Simulation summary

With r2SCAN meta-GGA, we obtain for Ni on the Al site at the (101)[010] symmetric tilt grain boundary of θ-CuAl2 (4.34 solute atoms per nm²) (remark: a lower structure of the clean boundary exists) a minimum Ni-Al distance of 2.36 Å, a minimum Ni-Cu distance of 2.44 Å, a QTAIM (Bader) atomic charge of the Ni solute of -2.09 e and a normal expansion relative to the clean grain boundary of -0.12 Å.
With r2SCAN meta-GGA, we obtain for Ni substituting for Al at the Σ3 (112)[1-10] symmetric tilt grain boundary in CsCl-type RuAl (2.29 solute atoms per nm²) (remark: a lower, rearranged form isn't counted) a minimum Ni-Al distance of 2.50 Å, a minimum Ni-Ru distance of 2.53 Å, a QTAIM (Bader) atomic charge of the Ni solute of -0.18 e and a normal expansion relative to the clean grain boundary of -0.05 Å.